rhombohedral CaPbC$_{2}$O$_{6}$ (No. 148) / r2SCAN+rVV10 / magnetization M 0.00 μB/atom
hexagonal PtCs$_{3}$O$_{3}$I (No. 176) / HSE06 / calculated lowest direct bandgap 2.95 eV
trigonal W$_{2}$ScKO$_{8}$ (No. 164) / r2SCAN / bulk modulus B$_{0}$ 37 GPa
cubic Ni$_{3}$Mg (No. 221) / r2SCAN / mass density 7.09 g/cm^3 / decomposition energy ΔE$_{d}$ (compound minus competing phases) 102 meV per atom / cohesive energy (E$_{coh}$) 3.94 eV atom⁻¹ / DOS(E$_{F}$) 0.71 per eV per atom
tetragonal VOF (No. 92) / r2SCAN / maximum local moment m$_{max}$ 1.52 μ_B / saturation magnetization 0.71 T / ferromagnetic stabilization energy relative to the lowest competing magnetic order 36 meV per magnetic atom
tetragonal Zn$_{4}$RbP$_{3}$ (No. 123) / r2SCAN+rVV10 / shear modulus μ 28 GPa / Young's modulus of elasticity 70 GPa
monoclinic Al$_{2}$CaO$_{4}$ (No. 11) / r2SCAN / formation energy from the elements -3.31 eV atom⁻¹ [expt.: Al2CaO4 (amorphous): formation enthalpy = -550 kcal/mol, or -3.41 eV/atom]
orthorhombic MnCsPO$_{4}$ (No. 33) / r2SCAN+rVV10 / magnetization M 0.00 μB/atom
LiBa2AlSn2 (P-4m2) / PBE / magnetization M 0.00 μB/atom
trigonal BeBaSiO$_{4}$ (No. 159) / r2SCAN / volume per atom 13.0 A^3/atom
hexagonal LiB (No. 191) / r2SCAN+rVV10 / magnetization M 0.00 μB/atom
tetragonal VNaN$_{2}$ (No. 129) / r2SCAN / volume per atom 12.6 A^3/atom
tetragonal Mn$_{2}$KAsTe (No. 107) / r2SCAN / largest altermagnetic splitting between spin-up and spin-down bands 0.77 eV / mean altermagnetic band splitting 0.312 eV / stabilization energy of the best altermagnetic state over the best non-altermagnetic state 3.1 meV per magnetic atom
orthorhombic Cu$_{2}$SrGeSe$_{4}$ (No. 40), compare: mixture / PBEsol / volume V from the PBE functional revised for solids (PBEsol) 23.09 A^3/atom / PBEsol formation enthalpy ΔH$_{f}$ at 0 K -0.691 eV atom⁻¹
rhombohedral RhAgSe$_{2}$ (No. 166) / HSE06 / calculated band-gap energy 0.41 eV
orthorhombic Zn$_{5}$Ca$_{3}$Ge (No. 46) / r2SCAN / formation energy from the elements -0.41 eV atom⁻¹